Calculated properties

According to HISS, a (001) slab of Rb₂TcBr₂I₄ [C2/m] (12.6-Å-thick slab) has a workfunction of 6.1 eV.
According to HSE, a (110) slab of MoPt₂Cu [P4/mmm] (3.9-Å-thick slab) (remark: doubtful) has an electronic DOS in a window of about ±0.2 eV centered on the Fermi energy of 0.744 states/eV per atom.
At the GGA-PBEsol level, a neutral cobalt-site vacancy (VCo) in CoPt₆Ni₅ [P4/mmm] (48-atom supercell) shows an electronic DOS in a window of about ±0.4 eV centered on the Fermi energy of 1.417 states/eV per atom, a spin polarization near the Fermi level of -37.83 % and a largest atomic spin magnetic moment of 2.020 Bohr magnetons.
At the r²SCAN level, a neutral Ga vacancy in Hf5Ga2Sb [Fmmm] (32-atom cell) shows an electronic DOS in a window of about ±0.4 eV centered on the Fermi energy of 0.895 states/eV per atom.
According to HSE, a zinc substitutional on magnesium (ZnMg) in Mg₂TeO₅ [C2/c] (site fraction 1/12) has a unit cell dimension a of 10.37 Å, a unit-cell parameter b of 5.156 Å, a unit-cell parameter c of 7.161 Å, an average distance from the impurity site to the 6 nearest atoms of 2.157 Å and an atomic volume change ΔΩ/Ω0 of 0.127 %.
At the r2SCAN+D3(BJ)+SOC level, an indium substitutional on germanium (InGe) (next to 6 Se) in Sn₂Ge₂SSe₇ [P1] (site fraction 1/4) (remark: doubtful: it includes the strain energy of another functional's geometry) shows an energy of substitution of -0.6 eV.
At the GGA-PBEsol level, a tellurium substitutional on selenium (TeSe) in Rh₂AgSe₄ [I4₁/amd] (site fraction 1/16) shows an electronic DOS in a window of about ±0.4 eV centered on the Fermi energy of 0.473 states/eV per atom.
At the MACE-MPA-0 (machine-learned potential) level, MgAsTe₂Br [C2/m] shows a Debye temperature ΘD from the average sound velocity of 147.5 K.
At the GAM level, the (100) surface of AgZnPS4 [I-4] (14.2 Å film) (remark: doubtful: it includes the strain energy of another functional's geometry) shows a specific surface energy of 0.2 J/m2.
At the GGA-PBEsol level, a copper substitutional on cadmium (CuCd) in MgCdZn₂O₄ [I-4] (site fraction 1/5) shows an energy of substitution of 1.7 eV.
According to LDA, Y3Si2 [P4/mbm] has a compression modulus of 86 GPa.
According to HSE, Zn₂Lu₂AlGaSe₂Te₆ [P1] has an E_form of -0.8 eV per atom.
According to GGA-PBEsol, Nb₄ZnAlC₂ [P-6m2] has an electronic DOS in a window of about ±0.4 eV centered on the Fermi energy of 0.434 states/eV per atom.
According to r2SCAN+D3(BJ), ZrSe₂I₂ [C2/m] has an electron band mass of 1.04 mₑ.
At the v2-sregTM level, the (110) surface of HfRhPdSn [F-43m] (9.2 Å film) shows a computed energy gap of 0.0 eV.
At the PBEsol+DMFT level, an antimony substitutional on germanium (SbGe) in D03 Fe₃Ge (site fraction 1/8) shows a highest long-lived on-site d-electron moment in the paramagnetic (PM) phase of 2.426 Bohr magnetons and a max. d-shell μ_inst of 2.658 Bohr magnetons.
At the HSE level, a copper substitutional on silver (CuAg) (site 1 of 3) in Pd₂Ag₅ [C2/m] (site fraction 1/20) shows an electronic DOS in a window of about ±0.4 eV centered on the Fermi energy of 0.219 states/eV per atom.
At the HSE level, LaAuS2 [Pbcm] shows a computed maximum gap around the Fermi energy of 2.048 eV and a computed gap between the highest occupied and lowest unoccupied levels of 2.048 eV.
At the r2SCAN+D3(BJ) level, a gallium substitutional on tantalum (GaTa) (14-fold site) in Ta₂Se [P4/nmm] (site fraction 1/16) shows an electronic DOS in a window of about ±0.4 eV centered on the Fermi energy of 0.526 states/eV per atom.
According to GGA-PBEsol, neutral interstitial nitrogen (Nᵢ) in B1 ScN (32-atom supercell, Sc-rich conditions) (remark: doubtful: a missing or small moment may come from starting with too little spin, or none) has an energy of formation of 8.1 eV.
In experiments on V2O3 (R-3c), the work function is 4.9 eV (photoemission spectroscopy). At the r2SCAN+D3(BJ) level, a (11-20) slab of corundum-type V₂O₃ [R-3c] (7.2-Å-thick slab) (remark: doubtful) shows a workfunction of 4.2 eV.
At the HSE level, a (110) slab of NiAsO₄ [I4₁md] (13.2-Å-thick slab) shows a VBM depth below vacuum of 8.6 eV.
At the r2SCAN+rVV10 level, the (100) surface of FePt3Ga [C2/c] (4.4 Å film) shows a total magnetic moment per atom of 0.8 μ_B/atom.
At the vdW-DF2 level, a (10-10) slab of Mg₃RuPd₂Sn₃ [P-62m] (19.7-Å-thick slab) shows a workfunction of 4.5 eV.
According to HSE, a bismuth substitutional on tantalum (BiTa) in double perovskite Sr₂AlTaO₆ (site fraction 1/4) has a computed maximum gap around the Fermi energy of 3.874 eV and a computed gap between the highest occupied and lowest unoccupied levels of 3.874 eV.
At the r²SCAN level, CuAlSSe [Cc] shows a unit cell dimension a of 7.696 Å, a unit-cell parameter b of 7.698 Å and a unit-cell parameter c of 6.584 Å.
At the GGA-PBEsol level, a (010) slab of Mg₅SSe₄ [Immm] (8.1-Å-thick slab) shows a specific surface energy of 0.4 J/m2.
According to r2SCAN+rVV10, a neutral Ni-on-Zn antisite (site 5 of 5) in Y2NiZn7 [P-4m2] (30-atom cell) has an electronic DOS in a window of about ±0.4 eV centered on the Fermi energy of 0.545 states/eV per atom.
At the GGA-PBEsol level, a neutral Zr vacancy (site 1 of 3) in Zr10Si7 [P-31m] (34-atom cell, Si-rich) shows an energy of formation of 2.0 eV.
At the r²SCAN level, Ca₂AgAu₃Ge₂S₄Se₄ [P2] shows an E_form of -0.7 eV per atom.
According to WC, Zr2TiZn3 [P4/mmm] has an electronic DOS in a window of about ±0.2 eV centered on the Fermi energy of 0.351 states/eV per atom.
At the r²SCAN level, Mg₃La₂Pd₂ [C2/m] shows a min. internuclear distance of 2.791 Å.